{"compound": "Cu7Ni2Sn3", "space_group": "P3m1, #156", "method": "vdW-DF-cx", "DOS within ~0.4 eV of E_F [states/eV per atom]": 0.315}